DFT results

Crystal	Space group	Method	Result
TlInO₃	No. 148	r2SCAN	6s-projected electron count per Tl site in the occupied bands 0.8; centre of gravity of the occupied Tl 6s states with respect to the top of the valence band -4.94 eV; 6p-projected electron count per Tl site in the occupied bands 0.7; centre of gravity of the occupied Tl 6p states with respect to the top of the valence band -2.56 eV; 5s-projected electron count per In site in the occupied bands 0.5; centre of gravity of the occupied In 5s states with respect to the top of the valence band -4.24 eV
C₁₇H₁₅CuNO₄	No. 2	r2SCAN+rVV10	2p-projected electron count per N site in the occupied bands 3.6; centre of gravity of the occupied N 2p states with respect to the top of the valence band -4.40 eV; 1s-projected electron count per H site in the occupied bands 0.7; centre of gravity of the occupied H 1s states with respect to the top of the valence band -5.89 eV; 3d-projected electron count per Cu site in the occupied bands 9.2; centre of gravity of the occupied Cu 3d states with respect to the top of the valence band -2.20 eV